DFT results

Task: estimate the DFT (PBEsol) result for monoclinic Pb3Se2I2 (C2/m, no. 12).
Answer: mean electron effective mass 0.26 electron masses